Computed values

Mg$_{2}$Cu$_{3}$Si (P6$_{3}$/mmc)
functional: r2SCAN
mean Bader basin volume V$_{Bader}$ of Mg: 5.8 Å^3
mean Bader basin volume V$_{Bader}$ of Cu: 17.3 Å^3
mean Bader basin volume V$_{Bader}$ of Si: 20.3 Å^3

K3AgNi2F9 (C2/m)
functional: r2SCAN+U
avg. Bader charge (K): 0.90 e
avg. Bader charge (Ag): 1.22 e
avg. Bader charge (Ni): 1.50 e
avg. Bader charge (F): -0.77 e

Ca$_{3}$PdP$_{2}$ (Pnma)
functional: r2SCAN
bulk modulus K: 58 GPa

C$_{16}$H$_{8}$F$_{4}$N$_{2}$S$_{2}$ (P2$_{1}$/c)
functional: r2SCAN+rVV10
ΔH$_{f}$: -0.18 eV atom⁻¹